DFT results

Formula; Symmetry; System; Functional; Energy relative to the unstrained structure [meV per atom]; Mean in-plane stress (negative in compression) [GPa]
La4Se3SCl4; Pm; biaxially strained by +1.2% in the (001) plane; PET-OMat-S (machine-learned potential); 2.159; 1.131